Calculated properties

According to PET-OMat-S (machine-learned potential), silver aluminum selenide in P3m1 (biaxial ε∥ = -0.5%, (0001) plane) has a strain energy Es of 0.379 meV/atom and an average of the two in-plane principal stresses (tension taken as positive) of -0.556 GPa.

At the SCAN+rVV10 level, Al6 As2 P1 Sb3 in P3m1 (biaxial ε∥ = -0.75%, (0001) plane) shows a strain energy Es of 1.402 meV/atom and an average of the two in-plane principal stresses (tension taken as positive) of -1.154 GPa.

At the r²SCAN level, R-niobium pentoxide (+2% strain along the [010] axis, no transverse cell relaxation) shows a strain energy Es of 5.284 meV/atom and a longitudinal stress in uniaxial tension (+) or compression (−) of 5.983 GPa.

At the MACE-MPA-0 (machine-learned potential) level, Cl6 K3 Sc1 in R-3 (under uniaxial strain of +1.6% in the [0001] direction) shows a strain energy Es of 0.430 meV/atom and a longitudinal stress in uniaxial tension (+) or compression (−) of 0.270 GPa.

At the PET-OMat-S (machine-learned potential) level, Rh1 Ta5 in P4/mmm ((001)-plane biaxial strain: +2%, cell clamped out of plane) shows a strain energy Es of 18.61 meV/atom and an average of the two in-plane principal stresses (tension taken as positive) of 8.187 GPa.

At the r²SCAN+D3(BJ) level, Zr2PbGeS6Se2 in Cm (+1% biaxial strain in the (100) plane, other dimensions held) shows a strain energy Es of 1.438 meV/atom and an average of the two in-plane principal stresses (tension taken as positive) of 0.963 GPa.

At the r²SCAN+D3(BJ) level, w-boron nitride (biaxial ε∥ = -1%, (11-20) plane) shows a strain energy Es of 4.141 meV/atom and an average of the two in-plane principal stresses (tension taken as positive) of -11.17 GPa.

At the Stillinger-Weber (force field) level, zinc telluride (under uniaxial strain of -1.2% in the [110] direction) shows a strain energy Es of 0.692 meV/atom and a longitudinal stress in uniaxial tension (+) or compression (−) of -0.670 GPa.